Calculations on Ba2Ag3ZnSn4 in P-4m2 with DFT (r2SCAN) yield a (ρλ)_max (worst transport axis) of 38.6 ×10⁻¹⁶ Ω m².
Calculations on CaZn$_{11}$Ga in C2/m with DFT (r2SCAN) yield a (ρλ)_max (worst transport axis) of 20.1 ×10⁻¹⁶ Ω m².
Calculations on CaPd$_{2}$Sn in Pmmn with DFT (r2SCAN) yield a (ρλ)_max (worst transport axis) of 28.1 ×10⁻¹⁶ Ω m².
Calculations on LiUPuSe$_{4}$ in Imma with r²SCAN+rVV10 yield a (ρλ)_max (worst transport axis) of 435 ×10⁻¹⁶ Ω m² and a degree of transport spin polarisation of 100 %.